Crystal  Symmetry  Theory  Result
Zn3Mo  #221  DFT (r2SCAN)  net magnetic moment 0.0 μB/atom
SrTlF5  #15  DD-r2SCANH with spin-orbit coupling  calculated band gap 7.2 eV